First-principles data

RPBE at r2SCAN's lattice predicts that C on O's site next to Ge on Zr's site in monoclinic ZrO2 (space group P21/c) (charge -2, at a 4-fold site of O, C1 symmetry, atom: the defect's C, with 1 Ge, 3 Zr and 2 O as neighbours) has an Einstein wavenumber ν̃_E in the stiffest direction with the remaining atoms held fixed of 749 cm⁻¹.

DD-r2SCAN gives Ga on Hf's site next to N on O's site in HfZrO4 (space group Pc) (an ordered alloy, in its lowest form at each charge) (remark: the supercell may bias an open shell's anisotropy; not checked against measurements) a P$_{min}$ (q = +1, E$_F$ at VBM), lowest principal value of the elastic dipole tensor P$_{ij}$ (P > 0 for expansion) of 1.0 eV, a middle principal elastic dipole moment at charge +1, Fermi level at VBM (sign convention: positive expands the crystal) of 4.6 eV and a maximum eigenvalue of the elastic dipole tensor P$_{ij}$ for q = +1 and E$_F$ = E$_{VBM}$ (positive = expansive) of 7.5 eV.

DD-r2SCAN predicts that a complex of interstitial oxygen and interstitial nitrogen in diamond cubic Si (total magnetic moment 0 μB for q = +1 and 1 μB for q = 0) (remark: one charge is never the lowest (negative U)) has a configuration-coordinate difference ΔQ between the q = +1 and q = 0 equilibrium geometries of 4.67 amu^½ Å and a maximum atomic displacement between charge states +1 and 0 of 0.79 angstrom.

HSE06 predicts that interstitial nitrogen in bixbyite In$_2$O$_3$ (space group Ia$\bar{3}$) (charge +2, spin 1/2, about C1 symmetry, nucleus: N with 2 O at 1.34 Å and 1 In at 2.29 Å, part of the defect and with the most spin) has a ¹⁴N isotropic hyperfine coupling constant of 41.3 MHz, an axial part b of the ¹⁴N hyperfine interaction (A∥ = a$_{iso}$ + 2b) of 39.6 MHz, a C$_Q$(¹⁴N) of 4.82 MHz, a η of 0.31, an atomic spin population (Voronoi partitioning) of 0.645 electrons and a s-projected spin magnetization within the atom's PAW sphere of 0.022 electrons.